We ran LDA on rescaled PBEsol geometries on the (21̄1̄0) surface plane of ruthenium metal (Ru) (space group P6₃/mmc) (unreconstructed stepped surface, (101̄0) terraces with closely spaced top two planes, edge termination second lowest in PBEsol energy, with 5-fold coordinated Ru as its least coordinated atom) (remark: not checked against measurements) and found that its specific surface energy is 4.19 J/m².

We ran one-shot HSE06 on r2SCAN+rVV10 orbitals and geometries on a polar o-phase (Pca21) HfO₂ (111) film with 6 layers of metal ions and vacuum on both sides (polar c axis, 1×2 supercell, 2 OH⁻ adsorbed on the positive surface and as many H⁺ on the negative surface per 90 Å² cell) (remark: not checked against measurements) and found that its specific surface energy (mean of both faces, relative to the crystal and free H2O at 0 K) is 0.97 J/m², its relative energy ΔE taking the bulk m-phase (P21/c) and isolated H₂O at 0 K as zero is 298.9 meV per cation, its parent bulk phase energy with the monoclinic (P21/c) bulk set to zero is 71.9 meV per cation and its ΔE per surface charge pair added by H₂O uptake, vs. the bare slab (negative if favorable) is -2.346 eV.

We ran r2SCAN+rVV10 on a free-standing (100) film of 4 cation layers cut from polar orthorhombic (Pca21) ZrO2 (polar axis c, bare) (remark: not checked against measurements; it may have no barrier to the lower form; only metastable) and found that its specific surface energy (mean of both faces) is 2.14 J/m², its energy with respect to the bulk monoclinic (P21/c) phase is 892.8 meV per cation, its energy relative to the most stable structure found for this film is 177 meV per cation and its magnitude of the vacuum-level offset between the two faces is 0.34 eV.

We ran LDA on rescaled PBEsol geometries on the (3 3 -2) surface of wolfram (W) (space group Im3̄m) (off-cut from (110), not reconstructed) (remark: not checked against measurements) and found that its specific surface energy is 3.99 J/m².